GaOF (space group P4$_{1}$2$_{1}$2) by HSE → electronic permittivity 2.76, lowest optical vibration at Γ 87 cm⁻¹, highest vibration at Γ, with the longitudinal shift 819 cm⁻¹
B2 YMg by r²SCAN → shear modulus 26 GPa, Young's modulus 66 GPa; vs lab value: shear modulus 26.8 GPa (Voigt average from measured stiffnesses)
InAlO$_{3}$ (space group P6$_{3}$/mmc), (10$\bar{1}$0)-oriented surface by band alignment (HSE06, as a correction to r²SCAN) → barrier for electrons from cubic SiC by HSE06 1.49 eV, barrier for holes from cubic SiC by HSE06 0.39 eV, limiting barrier from cubic SiC by HSE06 at the most stable face 0.39 eV
LuGaO3 (space group P63/mmc) by r²SCAN → net magnetic moment 0.00 μB/atom
Y$_{5}$Sn$_{3}$ (space group P6$_{3}$/mcm), (10$\bar{1}$0)-oriented surface by r²SCAN → surface energy 1.18 J/m2
Li2PrGe2 (space group I4/mmm) by r²SCAN → volume 20.0 Å³/atom
ordered Mg$_{0.75}$Cd$_{0.25}$Te (space group P$\bar{4}$3m), Ag$_\text{i}$ by the study of a defect (r²SCAN+rVV10, against HSE06's band edges) → defect's formation energy in mid-gap, under the growth that favours it 0.87 eV, interstitial's formation energy in mid-gap, from its element 0.87 eV
Cs$_{12}$KAu$_{4}$ (space group Im$\bar{3}$) by r²SCAN → formation energy -0.15 eV/atom
Y$_{4}$SbS$_{2}$ (space group Cmcm) by r²SCAN → shear modulus 41 GPa, Young's modulus 106 GPa
Ba$_{3}$O$_{2}$(SO$_{4}$) (space group Cmc2$_{1}$) by r²SCAN → formation energy -2.53 eV/atom
RbLi3Se2 (space group C2/m) by HSE → computed band gap 3.56 eV
NbSn (space group Pnma) by r²SCAN → density 8.12 g/cm³, energy above competing phases 222 meV/atom, cohesive energy 4.79 eV/atom, states at Fermi level 0.70 per eV per atom
Lu$_{2}$RuIr$_{3}$ (space group P6$_{3}$/mmc) by r²SCAN → bulk modulus 219 GPa
U$_{2}$Tc (space group Cmmm) by r²SCAN+rVV10 → elongation of the equilibrium shape 1.01, flatness of the equilibrium shape 1, mean surface energy of the equilibrium shape 1.929 J/m², formation energy of a 5 nm particle 0.331 eV per atom
MnCl$_{2}$ (manganese(II) chloride) (space group P$\bar{3}$m1) by r²SCAN → bulk modulus 15 GPa; vs lab value: MnCl2 (R-3m): bulk modulus 17.8 GPa
ullmannite-type IrSbSe (space group P213), (100) surface by the study of adsorption in HSE06 (starting from r²SCAN+rVV10's structures) → adsorption energy of CO by HSE06 -2.22 eV
Cu$_{2}$MgSiTeSe$_{3}$ (space group Pmn2$_{1}$) by HSE → computed band gap 1.79 eV
Ru$_{2}$NbSi (space group Fm$\bar{3}$m), (100)-oriented surface by RPA, on RPBE's structures → adsorption energy of H in the RPA -0.57 eV
Hf$_{36}$NiSi$_{17}$C$_{18}$ (space group P$\bar{6}$m2) by r²SCAN → formation energy -0.83 eV/atom
Cu$_{2}$Al$_{3}$ (space group P$\bar{3}$m1) by r²SCAN → root-mean-square Fermi velocity 10.67 10⁵ m/s, plasma frequency along a 6.42 eV, plasma frequency along b 6.42 eV, plasma frequency along c 5.79 eV
B1 indium nitride by r²SCANh → formation energy 0.07 eV/atom; vs lab value: InN (P63mc): formation enthalpy -4.8 kcal/mol, or -0.104 eV/atom (298 K)
CoZn3 (space group I4/mmm), (001) surface by r²SCAN → work function 4.08 eV
Ca$_{3}$Al$_{3}$SbSi$_{2}$O$_{14}$ (space group P321) by HSE → computed least direct gap 6.17 eV, density 3.65 g/cm³, energy above competing phases -8 meV/atom
RaNb$_{8}$O$_{14}$ (space group Pbam), V$_\text{O}^{×}$ by r²SCAN → change of the net moment by a vacancy 1.01 μB